First-principles data

According to r²SCAN, YZrCN (space group P4/mmm) has a magnetization M of 0.00 Bohr magnetons per atom.
According to r²SCAN, BaSc4Ru3Ge (space group P4/nmm) has a magnetization M of 0.00 Bohr magnetons per atom.
At the HSE level, HgCdIn4Se8 (space group F-43m) shows a theoretical smallest valence-to-conduction band separation at the same k-point of 0.87 eV and a theoretical band gap in the presence of spin-orbit coupling of 0.61 eV.
At the HSE level, Zr5Ge3O16 (space group C2) shows a theoretical smallest valence-to-conduction band separation at the same k-point of 5.73 eV.
At the r²SCAN level, Ba7Ta6O21 (space group C2/m) shows a formation energy per atom of -3.21 eV/atom.
According to r²SCAN+rVV10, a neutral Cd vacancy in Cd3I5 (space group P3m1) (Cd-rich) has an E_f of 0.86 eV.
At the r²SCAN level, Y3UGe3 (space group R3c) (remark: the magnetic order is undecided) shows a maximum magnetic moment on an individual atom of 2.48 Bohr magnetons, a saturation magnetisation μ_0M_s of 0.20 T and a magnitude of the spin polarisation P at the Fermi energy of 87 %.
According to r²SCAN+U, Mn4Nb2O9 (space group P-3c1) has a magnetization M of 0.00 Bohr magnetons per atom.
According to r²SCAN+U, FeThO3 (space group Pnma) has a V/N of 12.7 Å^3/atom.
At the r²SCAN level, AuGaO2 (space group P63/mmc) shows a ρ of 10.31 g/cm^3, a formation energy with respect to competing phases of 3 meV per atom and a cohesive energy of 4.32 eV/atom.
At the r²SCAN level, the (114) face of Ti6Ru3ZnAl2 (space group I4/mmm) shows a γ_surf of 1.99 J/m^2.
At the r²SCAN level, Zr4O (space group R-3) shows a formation energy per atom of -1.22 eV/atom.
According to r²SCAN, the (001) face of TmRh2Ge2 (space group I4/mmm) (remark: on the Tm side of (001), nearest to Tm) has a r²SCAN co-adsorption energy of adjacent CH4 fragments of 0.49 eV.
According to r²SCAN+rVV10, Tl6Ti2O7 (space group R-3) has a shear modulus of 20 GPa and a tensile modulus of 51 GPa.
At the r²SCAN level, Sr2Ca4Bi2MgSiO6 (space group Cmcm) shows a ρ of 4.70 g/cm^3, a formation energy with respect to competing phases of 62 meV per atom and a cohesive energy of 5.04 eV/atom.
At the r²SCAN+rVV10 level, patrónite (vanadium tetrasulfide) shows a formation energy per atom of -0.66 eV/atom.